Calculations on Cs₃LiCrO₄ [C2/c] with PBE+U yield a net spin moment of 0.22 μB/atom.